- InP(001)-2×2:H, neutral Te atom on P's site, one H per dimer, 1.39 nm² cell: RPBE//r2SCAN+rVV10 (remark: r2SCAN+rVV10 missed its lab check; the dopant has lost some of that site's bonds) segregation energy from the ninth atomic layer to the top atomic layer (a threefold site next to one anion) (negative if favourable) -0.70 eV